Simulation summary

When the reaction butanal → C4H7O* + H* (by C-H scission, on the surface's metal atoms) on bare TiN(100) (1.16 nm² cell) is calculated with r2SCAN+rVV10, the Bader net atomic charge of the reacting C at the saddle point is 0.00 e and the Bader net atomic charge of the reacting H at the saddle point is -0.34 e.